Simulation summary

Substitutional magnesium on the lithium site (MgLi) in LiB<sub>6</sub>C (#38) (1 in 8) was studied in MGGAC, where its theoretical largest gap near E<sub>F</sub> equals 1.460 eV and its theoretical energy gap between occupied and unoccupied states equals 0.000 eV. Within DFT-HSE06, substitutional titanium on the yttrium site (TiY) in KYIn<sub>2</sub>Cl<sub>6</sub> (#146) (1 in 4) (remark: doubtful) is found to have a theoretical largest gap near E<sub>F</sub> of 2.631 eV.